DFT results

| formula | symmetry | case | method | result |
|---|---|---|---|---|
| BiSb3Te6 | R3m | - | r2SCAN+rVV10 | Bi-projected mean phonon frequency 70 cm-1; Sb-projected mean phonon frequency 89 cm-1; Te-projected mean phonon frequency 90 cm-1 |
| YOF | Pnma | T = 300 K | DFT (r2SCAN) | 3rd-order/2nd-order force ratio in percent for thermal displacements with classical statistics 14; four-phonon percentage of the total scattering rate of heat-carrying phonons 6; coherence contribution to lattice thermal conductivity in percent 6 |
| Sr3Ta2O8 | C2/c | - | DFT (r2SCAN) | high-frequency dielectric constant ε∞ 3.51; ε0 − ε∞ 7.05; refr. index 1.87; linear birefringence 0.051; normal-incidence reflectance below the band gap 0.093; high-frequency polarizability α∞ 21.6 Å³ per formula unit |
| CsTmCoS₃ | Cmcm | T = 300 K | r2SCAN+rVV10 | 3rd-order/2nd-order force ratio in percent for thermal displacements with classical statistics 20; four-phonon percentage of the total scattering rate of heat-carrying phonons 13; coherence contribution to lattice thermal conductivity in percent 3 |